Computed values

We ran r2SCAN+rVV10 on Sc2SiTe5 [P-1] (no spin) and found that its average volume per atom is 30.5 Å³/atom.

We ran r2SCAN on PdInF₅ [C222₁, #20] and found that its average volume per atom is 14.1 Å³/atom.